Computed values

Within r2SCAN+rVV10//rev-vdW-DF2, the reaction MoOBr* → MoO* + Br* on Si-terminated tetragonal MoSi2(112) (remark: the same calculation in rev-vdW-DF2 missed its lab check) is found to have an activation barrier from the adsorbed reactant of 0.63 eV.
Within r2SCAN+rVV10, the reaction MoCl5 → MoCl4* + Cl* (dissociative adsorption) on bare TiN film surface, (100) orientation (1.16 nm² cell) (remark: not checked against measurements; its electronic state is in doubt) is found to have an adsorption energy before reaction (negative if bound) of -6.57 eV.
The etch step CCl4(g) → CCl3 (on 2 Re) + Cl (on 3 Re), where the CCl3 is held only through its Cl, with no bond from its C to the surface (CCl4 breaking its C-Cl bond) on Re(0001) at zero adsorbate coverage (1.05 nm² cell) was studied in rev-vdW-DF2//r2SCAN+rVV10 (remark: not checked against measurements; a far lower form of the product probably exists), where its reverse barrier equals 0.80 eV.
gaseous SnMe2I2 (name: diiododimethyltin) was studied in r2SCAN-D4//ωB97X-D3(BJ) (remark: not checked against measurements; probably a little low, as the bonds to iodine come out too short), where its anion vertical detachment energy equals 2.62 eV.
The initial uptake of Mo(CO)6 after the inhibitor C6H6 (100 Pa; a layer with a one-molecule gap in each cell wherever it stays) on bare Mo(110) vs. amorphous Si₃N₄ (4.3 nm⁻² NH₂, 4.3 nm⁻² NH) (precursor at 10 Pa) was studied in transition-state theory on rev-vdW-DF2//r2SCAN+rVV10 (no better than guessing on published processes) (remark: this method missed its lab check on sticking probabilities; first steps on ideal surfaces, not a film's selectivity; one patch of a glass that a learned potential made; the slab has a lower form; this approach missed its lab check on selectivity; uptake on Mo(110) may be too high), where its log10 of the uptake rate on Mo(110) over that on Si3N4 (150 °C) equals 13.2, its log10 of the uptake rate on Mo(110) over that on Si3N4 (250 °C) equals 11.5 and its log10 of the uptake rate on Mo(110) over that on Si3N4 (350 °C) equals 10.3.
Within r²SCAN, a Zn atom (bonded to 4 O at 1.91 to 2.11 Å) in a-InGaZnO₄ (cooling rate 270 K/ps) (defect-free, quenched sample 5) (remark: such values missed their lab check; a learned potential made the glass) is found to have a quadrupole coupling C_Q of ⁶⁷Zn of 24.1 MHz and a field-gradient asymmetry η of 0.43.
Within r²SCAN, Mn at the Cu/β-Si₃N₄ coincidence phase boundary, (111) plane of Cu against (0001) plane of β-Si₃N₄ (most stable site, one solute atom per 0.50 nm², matched at 9:1 surface cells, rotated by 0°, Si3N4 strained by -0.3% and -0.3%) (remark: an idealized interface, with no sites tried inside the Si3N4) is found to have a shortest Mn-N distance from the solute of 1.96 Å, a shortest Mn-Cu distance from the solute of 2.51 Å, a shortest Mn-Si distance from the solute of 2.55 Å, a Bader charge of the Mn solute of 0.81 e, a Hirshfeld magnetic moment of the Mn solute of 3.66 μB and a Voronoi volume of the Mn solute of 12.6 Å³.
gaseous Mo(OHCH2O)(OH)I2 was studied in ωB97X-D3(BJ), where its dipole moment equals 4.19 D.